First-principles data

| crystal | system | theory | remark | (+3/+2) charge transition level above the a-In2O3 VBM [eV] | (0/-1) charge transition level above the a-In2O3 VBM [eV] |
|---|---|---|---|---|---|
| indium vacancy with 2 incorporated hydrogen atoms near the interface of amorphous HfO2 on amorphous In2O3 | d_int = 3.0 Å (in a-In2O3, from interface #1) | r2SCAN meta-GGA | one site in one model; a metastable level in HSE06; the glass itself may hold the carrier; includes a wider rearrangement of the stack; the same calculation in HSE06 missed its lab check | 0.79 | 0.58 |